{"compound": "ZrO₂:Y (12.5 cat%) in the monoclinic P21/c phase with compensating V_O on 3.12% of sites", "system": "stress-free, Zr₂₈Y₄O₆₂ SQS supercell, one configuration", "method": "r2SCAN+rVV10", "shortest lattice parameter of the pseudocubic cell [angstrom]": 5.178, "intermediate pseudo-cubic cell parameter [angstrom]": 5.237, "longest pseudocubic lattice parameter [angstrom]": 5.329}
{"compound": "polar orthorhombic (Pca21) Hf₀.₅Zr₀.₅O₂", "system": "+2% biaxial strain relative to the polar phase's (001) plane, lowest-energy orientation for this phase, one Hf₁₆Zr₁₆O₆₄ SQS cell", "method": "DFT (LDA)", "remark": "not checked against measurements", "shortest lattice parameter of the pseudocubic cell [angstrom]": 4.929, "intermediate pseudo-cubic cell parameter [angstrom]": 5.097, "longest pseudocubic lattice parameter [angstrom]": 5.302}